DFT results

ωB97X-D3(BJ) gives the gas-phase oxidative addition Cu(hfac) + HI → CuH(hfac)I (hfac: hexafluoroacetylacetonate) (remark: a species has a lower, rearranged form; a species is a high-lying triplet, not what would really form) a Hirshfeld charge of the copper atom in the product of 0.48 e.